First-principles data

## LiLa3Ta2O8F4 in I41/a, ion: Bi3+
r2SCAN with spin-orbit coupling, ΔSCF scaled to measurement results
Bi³⁺ ¹S_0 → ³P_1 absorption energy: 4.71 eV

## Sc5Hf3O9N3 in R-3, ion: Bi3+
r2SCAN with spin-orbit coupling, ΔSCF scaled to measurement results
Bi³⁺ ¹S_0 → ³P_1 absorption energy: 2.47 eV

## LuSc3O6 in Ia-3, no. 206
r2SCAN with spin-orbit coupling, ΔSCF scaled to measurement results
Bi³⁺ ¹S_0 → ³P_1 absorption energy: 3.27 eV

## LaTaO4 in Cmc2_1, no. 36
r2SCAN with spin-orbit coupling, ΔSCF scaled to measurement results
Bi³⁺ ¹S_0 → ³P_1 absorption energy: 4.11 eV

## KScO2 in I-42d, no. 122
r2SCAN with spin-orbit coupling, ΔSCF scaled to measurement results
Bi³⁺ ¹S_0 → ³P_1 absorption energy: 3.64 eV